Within r²SCAN with hybrid band edges, amorphous Si0.6Nb0.4O1.6N0.4 on GaN (remark: a learned potential made the glass) is found to have a VBM of the semiconductor relative to the insulator of 0.530 eV.
a-Al2O3 covered by Sr3Fe was studied in r²SCAN with HSE06 band edges (remark: a learned potential made the glass; doubtful), where its hole Schottky barrier equals 4.98 eV.
Within r²SCAN with HSE06 band edges, a-ZrO2 covered by GaSc (remark: a learned potential made the glass; doubtful) is found to have a hole Schottky barrier of 4.29 eV.
the TiN(100)–Bi2Se3 monolayer interface was studied in r²SCAN+rVV10 with HSE06 band edges (remark: this method failed a lab check: a barrier's change between two contacts, against spectra), where its hole Schottky barrier equals 1.96 eV.
Within r²SCAN with HSE06 band edges, a-HfSiO4 covered by Hf3Al (remark: a learned potential made the glass; doubtful) is found to have a hole Schottky barrier of 4.84 eV.
a-HfO2 covered by Ti3Fe was studied in r²SCAN with HSE06 band edges (remark: a learned potential made the glass; doubtful), where its hole Schottky barrier equals 4.35 eV.
a-HfO2 covered by Fe3Al was studied in r²SCAN with HSE06 band edges (remark: a learned potential made the glass; doubtful), where its hole Schottky barrier equals 4.03 eV.
Within r²SCAN with hybrid band edges, amorphous Nd0.8Sc0.2O1.09N0.27 on GaN (remark: a learned potential made the glass; 4f levels left out) is found to have a VBM of the semiconductor relative to the insulator of -0.491 eV.
a-Al2O3 covered by GaPt was studied in r²SCAN with HSE06 band edges (remark: a learned potential made the glass; doubtful), where its hole Schottky barrier equals 4.04 eV.
a film of Zr2Ni(211) (I4/mcm) on Bi2Se3(0001) (R-3m) was studied in r²SCAN+rVV10 with HSE06 band edges (remark: this method failed a lab check: a barrier's change between two metals on one substrate), where its hole Schottky barrier equals 0.734 eV.
Within r²SCAN+rVV10 with HSE06 band edges, a film of LiTl(110) (Pm-3m) on PbS(110) (Fm-3m) (remark: this method failed a lab check: a barrier's change between two metals on one substrate) is found to have a hole Schottky barrier of 0.832 eV.
an a-Ta0.6Zr0.4O2.3/GaN gate stack was studied in r²SCAN with hybrid band edges (remark: a learned potential made the glass), where its VBM of the semiconductor relative to the insulator equals 1.03 eV.
Within r²SCAN with HSE06 band edges, Al3Hf on amorphous Al2O3 (remark: a learned potential made the glass; doubtful) is found to have a hole Schottky barrier of 4.73 eV.
a-ZrO2 covered by NbY was studied in r²SCAN with HSE06 band edges (remark: a learned potential made the glass; doubtful), where its hole Schottky barrier equals 4.30 eV.
a-Al2O3 covered by WZr was studied in r²SCAN with HSE06 band edges (remark: a learned potential made the glass; doubtful), where its hole Schottky barrier equals 4.66 eV.
Within r²SCAN with HSE06 band edges, a-Al2O3 covered by Nb3Hf (remark: a learned potential made the glass; doubtful) is found to have a hole Schottky barrier of 4.54 eV.
a-Al2O3 covered by W3Bi was studied in r²SCAN with HSE06 band edges (remark: a learned potential made the glass; doubtful), where its hole Schottky barrier equals 4.23 eV.
Within r²SCAN+rVV10 with HSE06 band edges, a film of CoPt(101) (P4/mmm) on PbTe(111) (Fm-3m) (remark: this method failed a lab check: a barrier's change between two metals on one substrate) is found to have a hole Schottky barrier of 0.887 eV.
Within r²SCAN with hybrid band edges, an a-B0.7Si0.3O1.65/4H-SiC gate stack (remark: a learned potential made the glass) is found to have a VBM of the semiconductor relative to the insulator of 3.43 eV.
a-ZrO2 covered by AuIr was studied in r²SCAN with HSE06 band edges (remark: a learned potential made the glass; doubtful), where its hole Schottky barrier equals 3.18 eV.
a-SiO2 covered by AlNi was studied in r²SCAN with HSE06 band edges (remark: a learned potential made the glass; doubtful), where its hole Schottky barrier equals 5.12 eV.
a film of PrHg(110) (Pm-3m) on PbTe(110) (Fm-3m) was studied in r²SCAN+rVV10 with HSE06 band edges (remark: this method failed a lab check: a barrier's change between two metals on one substrate; 4f levels left out), where its hole Schottky barrier equals 0.758 eV.
Within r²SCAN with HSE06 band edges, a-Al2O3 covered by Mg3Ti (remark: a learned potential made the glass; doubtful) is found to have a hole Schottky barrier of 5.00 eV.
Within r²SCAN with HSE06 band edges, a-Al2O3 covered by AuLu (remark: a learned potential made the glass; doubtful) is found to have a hole Schottky barrier of 4.95 eV.